Computed values

r²SCAN+rVV10//rev-vdW-DF2 predicts that the reaction Ru(chd)(CO)3* → Ru(cyclo[CH2CHCHCHCHCH])(CO)3* + H* on Ru(0001) (chd: 1,3-cyclohexadiene) (remark: the same calculation in rev-vdW-DF2 missed its lab check) has an activation barrier from the adsorbed reactant of 0.52 eV and an energy of the transition state relative to the gas-phase reactant of -3.87 eV.

GGA-PBEsol predicts that a single Cu adatom on the Ta(110) surface whose outermost layer is one-quarter Ru (remark: the same calculation in r2SCAN+rVV10 missed its lab check on metal adatoms; the added element's arrangement is assumed) has an adsorption energy from the free atom (negative if bound) of -3.891 eV.

rev-vdW-DF2//r²SCAN+rVV10 predicts that the reaction O-H* + Hf(NMe2)4 → O-Hf(NMe2)3* + HNMe2 (Hf(NMe2)4 = tetrakis(dimethylamido)hafnium) at a full inhibitor layer of acetylacetone (enol) (bound by Hacac + OH* → C5H7O2* + H2O; 3.3 per nm²), less one molecule per cell, on amorphous HfO2 with 6.7 OH per nm² (1.19 nm² cell) (remark: not checked against measurements; a surface atom is drawn up, over an unknown barrier; an unconfirmed saddle; one patch of a glass that a learned potential made) has a transition-state energy (relative to the separated reactants) of 0.81 eV, an activation barrier (from the adsorbed state) of 1.43 eV and a shift of the transition-state energy by the inhibitor (inhibited less uninhibited surface, each at its best site) of 2.48 eV.

harmonic transition-state theory on RPBE//rev-vdW-DF2 gives SiI₃N(CH₃)₂(ads) → SiI₂N(CH₃)₂(ads) + I(ads) on Si-terminated C54-phase TiSi₂(111) (remark: the reactant is unbound in this method, so this means little) a log10 of the forward rate constant in s⁻¹ (200 °C) of 7.5, a log10 of the forward rate constant in s⁻¹ (300 °C) of 8.3 and a log10 of the forward rate constant in s⁻¹ (400 °C) of 8.9.

ωB97M-V//r²SCAN+rVV10 gives amorphous SiO₂ bearing 4.1 OH per nm², with adsorbed BCl₃ (coverage 0.69 × 10¹⁴ cm⁻², molecular state) (remark: the same calculation in r2SCAN+rVV10 missed its lab check; one small patch, and a learned potential made the glass; the surface is metastable, as it has a lower form) an adsorption energy (negative if bound) of -0.80 eV.

HSE06-D3(BJ)//r²SCAN+rVV10 gives the reaction Ru(chd)(CO)3 → Ru(chd)(CO)2* + CO (Ru(chd)(CO)3 = tricarbonyl(1,3-cyclohexadiene)ruthenium) on hydroxylated monoclinic ZrO₂(-111) facet bearing 4.5 bridging OH groups per square nanometer (lateral cell area: 1.33 nm²) (remark: r2SCAN+rVV10 missed its lab check on barriers) an activation barrier (from the adsorbed state) of 1.51 eV and a transition-state energy (relative to the separated reactants) of 0.50 eV.

LAK on r²SCAN geometries gives an O atom (bonded to 1 In, 1 Ga and 2 Zn at 1.93 to 2.15 Å) in a-InGaZnO₄ at a low density of 4.75 g/cm³ (defect-free, melt-quenched sample 4) (remark: such values missed their lab check; a learned potential made the glass) a quadrupole coupling C_Q of ¹⁷O of 1.77 MHz.

r²SCAN on r²SCAN+rVV10 geometries gives V-substituted 2H-MoSe₂ (P63/mmc, 12.5% of the Mo sublattice, 2.0×10²¹ dopants/cm³) (periodically doped bulk layered solid, neutral dopants, cell held at the pristine r2SCAN+rVV10 size and shape, no spin-orbit interaction) (remark: not checked against measurements) a theoretical band gap of the undoped host of 0.998 eV.

scalar-relativistic r²SCAN gives an isolated pair of neutral Zr and Ba atoms (lowest electronic state found, positive if the Ba end is positive) a dipole moment (0.8 Å apart) of 1.66 D, a dipole moment (0.9 Å apart) of 3.20 D, a dipole moment (1 Å apart) of 3.69 D, a dipole moment (1.1 Å apart) of 3.04 D, a dipole moment (1.2 Å apart) of 1.90 D and a dipole moment (1.3 Å apart) of 0.76 D.

ωB97M-V/SMD//B3LYP-D4 gives the aqueous-phase scission of the Si-O linkage by OH⁻ in the Si(OSiH₃)₂(CH₃)-OSiH₃ cluster representing an organosilicate low-κ dielectric (1 M etchant, 3 more waters treated explicitly, associative channel) (remark: this method missed its lab check) an electronic energy of the reactant complex relative to the separated reactants of -30.9 kJ/mol, an electronic energy of the first transition state relative to the separated reactants (Si-O forms) of -21.8 kJ/mol, an electronic energy of the intermediate relative to the separated reactants (adduct) of -63.2 kJ/mol, an electronic energy of the second transition state relative to the separated reactants (Si-O breaks) of -50.0 kJ/mol and an electronic energy of the product complex relative to the separated reactants of -73.7 kJ/mol.

ωB97X-D3(BJ) gives the transition state of the gas-phase reaction HN(CH3)2 + Si(NH2)(OSiH3)3 → NH3 + Si(OSiH3)3(N(CH3)2) (singlet path; second reactant: a molecular model of an amino group on oxide; surface modeled: silicon oxynitride) a magnitude of the imaginary frequency of 1386 cm-1 and a total Hirshfeld charge on the first reactant's atoms of 0.21 e.

r²SCAN on r²SCAN+rVV10 geometries gives intact adsorbed aniline on clean W(110) (coverage = 0.88/nm2) a work function with the adsorbate of 3.64 eV.